Simulation summary

cesium sodium niobium selenide (Cs$_2$NaNbSe$_4$) (space group No. 121); HISS; calculated bandgap: 2.98 eV
SrGeN2 (space group I-42d); evGW0@PBEsol; calculated bandgap: 3.94 eV